homogeneous gas-phase protolytic reaction between ScCl3 and CH3OH producing Sc(CH3O)Cl2 and HCl by collision-limit rate theory on r²SCAN-D4//ωB97X-D3(BJ) (remark: the same calculation in ωB97M-V missed its lab check on rates; no saddle was found, and the real rate may be far lower; the pair may be trapped as a complex) -> upper-bound log₁₀[k_∞(100 °C)/(cm³ molec⁻¹ s⁻¹)] -11.1, upper-bound log₁₀[k_∞(200 °C)/(cm³ molec⁻¹ s⁻¹)] -10.8, upper-bound log₁₀[k_∞(300 °C)/(cm³ molec⁻¹ s⁻¹)] -10.6, upper-bound log₁₀[k_∞(400 °C)/(cm³ molec⁻¹ s⁻¹)] -10.4
the gas-phase ligand exchange HfH2(CH3O)2 + BH3 → HfH3(CH3O) + BH2OCH3 by collision-limit rate theory on CCSD(T)//ωB97X-D3(BJ) (remark: not checked against measurements; no saddle was found, and the real rate may be far lower; the pair may be trapped as a complex) -> upper-bound log₁₀[k_∞(100 °C)/(cm³ molec⁻¹ s⁻¹)] -17.8, upper-bound log₁₀[k_∞(200 °C)/(cm³ molec⁻¹ s⁻¹)] -16.0, upper-bound log₁₀[k_∞(300 °C)/(cm³ molec⁻¹ s⁻¹)] -14.8, upper-bound log₁₀[k_∞(400 °C)/(cm³ molec⁻¹ s⁻¹)] -13.9
vapor-phase ligand metathesis of TaH3F2 with BH3 giving TaH4F and BH2F by collision-limit rate theory on ωB97M-V//ωB97X-D3(BJ) (remark: not checked against measurements; no saddle was found, and the real rate may be far lower; the pair may be trapped as a complex) -> upper-bound log₁₀[k_∞(100 °C)/(cm³ molec⁻¹ s⁻¹)] -19.2, upper-bound log₁₀[k_∞(200 °C)/(cm³ molec⁻¹ s⁻¹)] -16.8, upper-bound log₁₀[k_∞(300 °C)/(cm³ molec⁻¹ s⁻¹)] -15.2, upper-bound log₁₀[k_∞(400 °C)/(cm³ molec⁻¹ s⁻¹)] -14.0
the gas-phase protolysis Rh(acac)(cod) + CH3CH(CH3)OH → Rh(CH3CH(CH3)O)(cod) + Hacac, Hacac: acetylacetone (enol), acac: acetylacetonate, cod: 1,5-cyclooctadiene by collision-limit rate theory on PBE0-D3(BJ)//ωB97X-D3(BJ) (remark: the same calculation in ωB97M-V missed its lab check on rates; no saddle was found, and the real rate may be far lower) -> upper-bound log₁₀[k_∞(100 °C)/(cm³ molec⁻¹ s⁻¹)] -25.4, upper-bound log₁₀[k_∞(200 °C)/(cm³ molec⁻¹ s⁻¹)] -21.9, upper-bound log₁₀[k_∞(300 °C)/(cm³ molec⁻¹ s⁻¹)] -19.7, upper-bound log₁₀[k_∞(400 °C)/(cm³ molec⁻¹ s⁻¹)] -18.0